Calculated properties

Sn₄Se₄S (#8) was studied in MS-B86bl (remark: doubtful: it includes the strain energy of another functional's geometry), where its energy of mixing from Sn4S5 and Sn4Se5 in the I4/m structure equals 1.720 meV/atom. Within MS-B86bl, Sn₄Se₃S₂ (#8) (remark: doubtful: it includes the strain energy of another functional's geometry) is found to have an energy of mixing from Sn4S5 and Sn4Se5 in the I4/m structure of 2.038 meV/atom.